Cu3 cluster on freestanding monolayer MoS₂ with one in 16 top S atoms missing, most stable configuration found, no reaction with the surface by DFT (PBEsol) (remark: the same calculation in r2SCAN+rVV10 missed its lab check; each separated part has a vacancy of its own) → energy released per atom when isolated adatoms aggregate into the cluster (positive if exothermic) -0.27 eV, reaction energy for cluster(N) → cluster(N−1) + isolated adatom, all adsorbed -0.08 eV
a 6-atom Sb cluster on bare tetragonal W2N(001), of the β-Mo2N type, lowest form found, unreacted with the surface by DFT (PBEsol) (remark: the same calculation in r2SCAN+rVV10 missed its lab check; the surface is metastable, as it has a lower form) → energy released per atom when isolated adatoms aggregate into the cluster (positive if exothermic) -0.55 eV, reaction energy for cluster(N) → cluster(N−1) + isolated adatom, all adsorbed -0.39 eV, per-atom atomization energy of the supported cluster, to free atoms and the bare surface 4.69 eV, energy cost of dividing into two surface-bound clusters with 4 and 2 atoms 1.61 eV, energy cost of dividing into two surface-bound clusters with 3 and 3 atoms 1.55 eV
supported cluster of 6 gold atoms on bare β-Si₃N₄(0001), most stable configuration found, no reaction with the surface by DFT (PBEsol) (remark: the same calculation in r2SCAN+rVV10 missed its lab check; the surface is metastable, as it has a lower form) → energy released per atom when isolated adatoms aggregate into the cluster (positive if exothermic) 0.68 eV, reaction energy for cluster(N) → cluster(N−1) + isolated adatom, all adsorbed 0.71 eV, formation energy per atom relative to the bulk metal 0.37 eV, per-atom atomization energy of the supported cluster, to free atoms and the bare surface 3.36 eV, energy cost of dividing into two surface-bound clusters with 4 and 2 atoms 0.21 eV, energy cost of dividing into two surface-bound clusters with 3 and 3 atoms 0.06 eV
cluster of 2 W atoms on the 2×1-reconstructed Si(100) surface with one F adsorbed on each dimer atom, lowest-energy configuration found, surface reaction allowed by rev-vdW-DF2 (remark: the same calculation in r2SCAN+rVV10 missed its lab check; an atom lies within the surface; it reacts with the surface, and a lower structure may well be missing) → energy released per atom when isolated adatoms aggregate into the cluster (positive if exothermic) 1.11 eV, formation energy per atom relative to the bulk metal 2.66 eV, per-atom atomization energy of the supported cluster, to free atoms and the bare surface 6.07 eV
adsorbed magnesium cluster of 2 atoms on the clean Ti-terminated TiN(111) surface, most stable configuration found, no reaction with the surface by r2SCAN+rVV10 (remark: this method missed its lab check; the program warned about an electronic state; the slab's magnetism may be an artefact) → energy released per atom when isolated adatoms aggregate into the cluster (positive if exothermic) 0.01 eV, reaction energy for cluster(N) → cluster(N−1) + isolated adatom, all adsorbed 0.03 eV, formation energy per atom relative to the bulk metal -0.38 eV, per-atom atomization energy of the supported cluster, to free atoms and the bare surface 2.20 eV
a 2-atom Ti cluster on W(110), lowest form found, unreacted with the surface by RPBE (remark: the same calculation in r2SCAN+rVV10 missed its lab check) → energy released per atom when isolated adatoms aggregate into the cluster (positive if exothermic) 0.10 eV, reaction energy for cluster(N) → cluster(N−1) + isolated adatom, all adsorbed 0.20 eV, formation energy per atom relative to the bulk metal -0.21 eV, per-atom atomization energy of the supported cluster, to free atoms and the bare surface 5.02 eV
a 3-atom Pt cluster on monolayer h-BN, lowest form found, unreacted with the surface by r2SCAN+rVV10 (remark: this method missed its lab check) → energy released per atom when isolated adatoms aggregate into the cluster (positive if exothermic) 1.44 eV, reaction energy for cluster(N) → cluster(N−1) + isolated adatom, all adsorbed 2.70 eV, formation energy per atom relative to the bulk metal 2.97 eV, per-atom atomization energy of the supported cluster, to free atoms and the bare surface 3.14 eV
a 2-atom Ni cluster on Rh(111), lowest form found, unreacted with the surface by DFT (PBEsol) (remark: the same calculation in r2SCAN+rVV10 missed its lab check) → energy released per atom when isolated adatoms aggregate into the cluster (positive if exothermic) 0.18 eV, reaction energy for cluster(N) → cluster(N−1) + isolated adatom, all adsorbed 0.35 eV, formation energy per atom relative to the bulk metal 0.99 eV, per-atom atomization energy of the supported cluster, to free atoms and the bare surface 4.47 eV
a 4-atom Ni cluster on monolayer WSe2, lowest form found, unreacted with the surface by r2SCAN+rVV10 (remark: this method missed its lab check; rests on an intact structure that is metastable against reacting with the surface) → energy released per atom when isolated adatoms aggregate into the cluster (positive if exothermic) 0.16 eV, reaction energy for cluster(N) → cluster(N−1) + isolated adatom, all adsorbed 0.21 eV, formation energy per atom relative to the bulk metal 2.10 eV, per-atom atomization energy of the supported cluster, to free atoms and the bare surface 2.75 eV, energy cost of dividing into two surface-bound clusters with 2 and 2 atoms 0.48 eV
Ir2 adsorbed on single-layer 1T-PtSe₂, most stable configuration found, no reaction with the surface by r2SCAN+rVV10 (remark: this method missed its lab check; rests on an intact structure that is metastable against reacting with the surface; the flat form isn't level) → energy released per atom when isolated adatoms aggregate into the cluster (positive if exothermic) 0.75 eV, reaction energy for cluster(N) → cluster(N−1) + isolated adatom, all adsorbed 1.51 eV, formation energy per atom relative to the bulk metal 3.94 eV, per-atom atomization energy of the supported cluster, to free atoms and the bare surface 3.64 eV
2-atom ruthenium cluster supported on α-cristobalite SiO₂(101) with Si-H groups at a coverage of 4.9 nm⁻², lowest-energy configuration found, surface reaction allowed by r2SCAN+rVV10 (remark: this method missed its lab check; it reacts with the surface, and a lower structure may well be missing) → energy released per atom when isolated adatoms aggregate into the cluster (positive if exothermic) 1.25 eV, formation energy per atom relative to the bulk metal 3.29 eV, per-atom atomization energy of the supported cluster, to free atoms and the bare surface 3.39 eV
adsorbed ruthenium cluster of 2 atoms on clean NiAl(110), most stable configuration found, no reaction with the surface by r2SCAN+rVV10 (remark: this method missed its lab check) → energy released per atom when isolated adatoms aggregate into the cluster (positive if exothermic) 0.14 eV, reaction energy for cluster(N) → cluster(N−1) + isolated adatom, all adsorbed 0.28 eV, formation energy per atom relative to the bulk metal 1.99 eV, per-atom atomization energy of the supported cluster, to free atoms and the bare surface 4.68 eV